rev-vdW-DF2 predicts that *CHC(CH)O → *CHC(C)O + *H over Ru(10-15) has a C-H bond length in the transition state (breaking bond) of 1.53 Å, a magnitude of the imaginary frequency at the transition state in the rigid-slab approximation of 773 cm⁻¹, a net QTAIM charge on the adsorbate in the transition state of -1.26 e and a ΔZPE‡ (forward) of -0.16 eV.